- 4H-SiC [No. 186], substitutional Rh on the Si site (RhSi), 4H polytype, charge -2, spin 3/2, on the hexagonal site of Si, about C3v symmetry, nucleus: Rh with 4 C at 2.07 to 2.09 Å, part of the defect and with the most spin: HSE06 hybrid DFT (remark: transition-metal guests' couplings missed their lab check; the orbital term is left out, and may be large) principal ¹⁰³Rh hyperfine value (smallest in size) 20.6 MHz, principal ¹⁰³Rh hyperfine value (middle in size) 20.6 MHz, principal ¹⁰³Rh hyperfine value (largest in size) 22.1 MHz, core-polarization part of the isotropic ¹⁰³Rh hyperfine coupling 8.07 MHz